{"compound": "H_i in a-In-Ga-Zn-O (In:Ga:Zn = 5:1:6)", "system": "+1 charge state, OH with O bonded to In×3 (2.12/2.14/2.63 Å), d(H···O) = 1.85 Å to the next O", "method": "DFT (r2SCAN)", "remark": "a learned potential made the glass; this method's wavenumbers just missed their lab check", "O-H stretching frequency in the harmonic approximation [cm-1]": 3225, "oxygen–hydrogen bond length [Å]": 0.992, "Bader charge of H [e]": 0.64}
{"compound": "interstitial hydrogen in amorphous indium gallium oxide (In:Ga = 1:2)", "system": "charge: +1, geometry: hydroxyl, O–Ga: 1.89 Å, O–In: 2.22 Å, H to next O: 1.59 Å", "method": "DFT (r2SCAN)", "remark": "a learned potential made the glass; this method's wavenumbers just missed their lab check", "O-H stretching frequency in the harmonic approximation [cm-1]": 3076, "oxygen–hydrogen bond length [Å]": 0.995, "Bader charge of H [e]": 0.62}
{"compound": "hydrogen interstitial in a-InGaZnO4", "system": "charge: -1, geometry: hydroxyl, O–Ga: 1.84 Å, O–Zn: 2.00 Å, H to next O: 1.66 Å", "method": "DFT (r2SCAN)", "remark": "a learned potential made the glass; this method's wavenumbers just missed their lab check", "O-H stretching frequency in the harmonic approximation [cm-1]": 3135, "oxygen–hydrogen bond length [Å]": 0.995, "Bader charge of H [e]": 0.64}
{"compound": "interstitial hydrogen in amorphous gallium zinc oxide (Ga:Zn = 1:1)", "system": "-1 charge state, OH with O bonded to Zn×3 (2.00/2.03/2.04 Å), d(H···O) = 1.58 Å to the next O", "method": "DFT (r2SCAN)", "remark": "a learned potential made the glass; this method's wavenumbers just missed their lab check", "O-H stretching frequency in the harmonic approximation [cm-1]": 3094, "oxygen–hydrogen bond length [Å]": 0.996, "Bader charge of H [e]": 0.62}